{"formula": "reaction AlH3(N(CH3)3)* → AlH3* + N(CH3)3* on Mo(110) precovered with 2.9 (CH3)3CN per nm²", "case": "1.75 nm² of surface per periodic cell", "xc": "harmonic transition-state theory on RPBE//rev-vdW-DF2", "remark": "it may split as it lands; only an estimate, as no saddle converged; may be too fast, as any rise to the separated fragments isn't counted", "log₁₀ of the forward rate constant kf (s⁻¹) at 200 °C": 7.1, "log₁₀ of the forward rate constant kf (s⁻¹) at 300 °C": 8.5, "log₁₀ of the forward rate constant kf (s⁻¹) at 400 °C": 9.5}
{"formula": "reaction IrCp(CO)2* → Ir(CO)2* + (Cp)* on Ir(111) precovered with 5.0 O per nm²", "case": "1.61 nm² of surface per periodic cell", "xc": "harmonic transition-state theory on r2SCAN+rVV10//rev-vdW-DF2", "remark": "the same calculation in rev-vdW-DF2 missed its lab check on clean surfaces' barriers; an adsorbate's ring lies on the surface, and has nearly left its metal; DFT didn't follow the whole path; may be too fast, as any rise to the separated fragments isn't counted", "log₁₀ of the forward rate constant kf (s⁻¹) at 200 °C": 8.4, "log₁₀ of the forward rate constant kf (s⁻¹) at 300 °C": 9.2, "log₁₀ of the forward rate constant kf (s⁻¹) at 400 °C": 9.8}
{"formula": "the reaction ScCl3* → ScCl2* + Cl* on Sc/Si-terminated ScSi(010) (axes c < a < b)", "xc": "harmonic transition-state theory on RPBE//rev-vdW-DF2", "log₁₀ of the forward rate constant kf (s⁻¹) at 200 °C": 5.1, "log₁₀ of the forward rate constant kf (s⁻¹) at 300 °C": 6.5, "log₁₀ of the forward rate constant kf (s⁻¹) at 400 °C": 7.4, "300 °C reverse rate constant per site at unit coverages, log10(k/s⁻¹)": 10.3, "log10 of the reactive sticking coefficient at 300 °C": 0.0}
{"formula": "reaction Ni(CH2CHCH2)(Cp)* → Ni(CH2CHCH)(Cp)* + H* on Si-terminated NiSi2(111) precovered with 5.2 CH2CHCH2 per nm²", "case": "1.15 nm² of surface per periodic cell", "xc": "harmonic transition-state theory on r2SCAN+rVV10//rev-vdW-DF2", "remark": "the same calculation in rev-vdW-DF2 missed its lab check on clean surfaces' barriers; the surface itself rearranges; the layer rearranges into a lower form than its reference; the layer has a lower arrangement that the search missed; counts from the reactant's rearranged layer; the top may be too high, as its layer is in a higher form than the reactant's; the search may have missed a lower arrangement of the layer; may be too fast, as any rise to the separated fragments isn't counted", "log₁₀ of the forward rate constant kf (s⁻¹) at 200 °C": -5.2, "log₁₀ of the forward rate constant kf (s⁻¹) at 300 °C": -2.1, "log₁₀ of the forward rate constant kf (s⁻¹) at 400 °C": 0.0}
{"formula": "SiI3OCH(CH3)2* fragmentation step giving CH3CH(CH3)O* + SiI3* on a Ti5Si3(0001) slab with an Si/Ti mixed termination", "xc": "harmonic transition-state theory on optB88-vdW//rev-vdW-DF2", "remark": "the same calculation in rev-vdW-DF2 missed its lab check on barriers; the program warned about an electronic state; an adsorbate has partly split; it probably has a faster way to split; further bonds break past the saddle", "log₁₀ of the forward rate constant kf (s⁻¹) at 200 °C": 7.6, "log₁₀ of the forward rate constant kf (s⁻¹) at 300 °C": 8.5, "log₁₀ of the forward rate constant kf (s⁻¹) at 400 °C": 9.2}
{"formula": "the reaction CH2C(O)CHCHCHC* → CH2C(O)CCHCHC* + H* on Pt(111)", "xc": "harmonic transition-state theory on RPBE//rev-vdW-DF2", "log₁₀ of the forward rate constant kf (s⁻¹) at 200 °C": 11.7, "log₁₀ of the forward rate constant kf (s⁻¹) at 300 °C": 12.1, "log₁₀ of the forward rate constant kf (s⁻¹) at 400 °C": 12.4, "300 °C reverse rate constant per site at unit coverages, log10(k/s⁻¹)": 9.9}
{"formula": "decomposition of Nb(CH3)3Cl2* to Nb(CH3)2Cl2* + CH3* on Si-terminated NbSi2(10-12) with an overlayer of 13.7 Si atoms nm⁻²", "case": "1.53 nm² of surface per periodic cell", "xc": "harmonic transition-state theory on optB88-vdW//rev-vdW-DF2", "remark": "the same calculation in rev-vdW-DF2 missed its lab check on clean surfaces' barriers; an adsorbed state may be short-lived; a ligand has nearly left the adsorbed molecule; the layer has a lower arrangement that the search missed; the barrier may be too high, as the path starts above the reactants' lowest state; may be too fast, as any rise to the separated fragments isn't counted", "log₁₀ of the forward rate constant kf (s⁻¹) at 200 °C": 4.2, "log₁₀ of the forward rate constant kf (s⁻¹) at 300 °C": 5.4, "log₁₀ of the forward rate constant kf (s⁻¹) at 400 °C": 6.4}
{"formula": "O2(a) → 2 O(a) over Ru(0001) predosed with Cl to 5.9 atoms/nm²", "case": "1.02 nm² of surface per periodic cell", "xc": "harmonic transition-state theory on RPBE//rev-vdW-DF2", "log₁₀ of the forward rate constant kf (s⁻¹) at 200 °C": 12.6, "log₁₀ of the forward rate constant kf (s⁻¹) at 300 °C": 12.7, "log₁₀ of the forward rate constant kf (s⁻¹) at 400 °C": 12.8, "300 °C reverse rate constant per site at unit coverages, log10(k/s⁻¹)": -14.8}